BaSrAg2P2 (P-3m1), -3.6% equibiaxial strain in (0001) / r2SCAN (remark: without LO-TO splitting) / maximum zone-center phonon frequency (no LO-TO splitting): 275 1/cm
Cd3HgZn2Te6 (P3m1), under 1.5 GPa pressure / HSE06 (remark: without LO-TO splitting) / maximum zone-center phonon frequency (no LO-TO splitting): 195 1/cm
SrSnH6 (Fm-3m) / r2SCAN (remark: without LO-TO splitting) / maximum zone-center phonon frequency (no LO-TO splitting): 1829 1/cm
SnSi5 (C2/m) / r2SCAN (remark: without LO-TO splitting) / maximum zone-center phonon frequency (no LO-TO splitting): 500 1/cm
K2CdSiS4 (C2) / HSE06 (remark: without LO-TO splitting) / maximum zone-center phonon frequency (no LO-TO splitting): 516 1/cm
Cs2PdTe2 (Immm) / PET-OMAD-S (machine-learned potential) (remark: without LO-TO splitting) / maximum zone-center phonon frequency (no LO-TO splitting): 198 1/cm
TiPd2 (I4/mmm), -2% uniaxial strain along [001] / MEAM (force field) (remark: without LO-TO splitting) / maximum zone-center phonon frequency (no LO-TO splitting): 283 1/cm
Hg2SeTe (R3m), fixed Cd2SeTe cell / PET-MAD-S 1.6 (machine-learned potential) (remark: without LO-TO splitting) / maximum zone-center phonon frequency (no LO-TO splitting): 175 1/cm